Computed values

compound	symmetry	system	theory	result
VMo5Si2	#115	-	r2SCAN+rVV10	density of states N(E) averaged over approximately E_F ± 0.2 eV 0.471 states/eV per atom
Ga3AlNBi3	#25	-	r2SCAN	density of states N(E) averaged over approximately E_F ± 0.2 eV 0.411 states/eV per atom
PdAuCu3	#15	-	PBEsol	density of states N(E) averaged over approximately E_F ± 0.2 eV 0.310 states/eV per atom
PtFeCo6	#65	-	HSE06	density of states N(E) averaged over approximately E_F ± 0.2 eV 0.272 states/eV per atom; spin polarization near the Fermi level -28.81 %; maximum spin magnetic moment on a single atom 3.378 μ_B
Ti2W5	#12	-0.8% uniaxial strain along [010]	PBEsol	density of states N(E) averaged over approximately E_F ± 0.2 eV 0.791 states/eV per atom; strain energy 1.069 meV/atom; uniaxial stress (tension positive) -2.493 GPa
Hf3ZrFe4	P4/mmm	+3.38% shear strain between [110] and [001]	MS-PBEl	density of states N(E) averaged over approximately E_F ± 0.2 eV 0.184 states/eV per atom
Pt5NiPdSi2	#119	-	vdW-DF2	density of states N(E) averaged over approximately E_F ± 0.2 eV 0.662 states/eV per atom
Rh3NiAl6	#38	at 8 GPa	BEEF-vdW	density of states N(E) averaged over approximately E_F ± 0.2 eV 0.435 states/eV per atom
Co2NiAl5	#107	+1.2% uniaxial strain along [100]	PBEsol	density of states N(E) averaged over approximately E_F ± 0.2 eV 0.505 states/eV per atom; strain energy 0.322 meV/atom; uniaxial stress (tension positive) 1.098 GPa
copper germanium telluride	#44	+1% uniaxial strain along [001], other dimensions held	PBEsol	density of states N(E) averaged over approximately E_F ± 0.2 eV 0.180 states/eV per atom; strain energy 0.545 meV/atom; uniaxial stress (tension positive) 0.740 GPa
Ta3Co5	Cmmm	-	LAK	density of states N(E) averaged over approximately E_F ± 0.2 eV 0.800 states/eV per atom
In2NBi	#156	-	LDA	density of states N(E) averaged over approximately E_F ± 0.2 eV 0.380 states/eV per atom